First-principles data

1. α2-trititanium aluminide, +1% (11$\bar{2}$0) biaxial strain: DFT (r2SCAN) theoretical band gap 0.0 eV; vs experiment: unstrained Ti3Al (P63/mmc): band gap 0 eV (metallic, no gap)